formula & symmetry & theory & result \\
\hline
tetragonal LaIr2Ga2 & I4/mmm & r²SCAN & DOS within ~0.2 eV of EF 0.422 states/eV per atom; modulus of rigidity (Hill average) 59.53 GPa; aggregate Young's modulus Y (VRH) 154.5 GPa; single-crystal elastic constant C11 207.4 GPa; single-crystal elastic constant C12 99.83 GPa; single-crystal elastic constant C13 88.05 GPa \\
rhombohedral GaBSb2 & R3m & r²SCAN & atomic volume 23.3 Å3/atom \\